Calculated properties

Q: What does r2SCAN+D3(BJ) give for a sheet of NbSeTe (R3m) (3 ML) (remark: doubtful)?
A: The workfunction is 5.44 eV.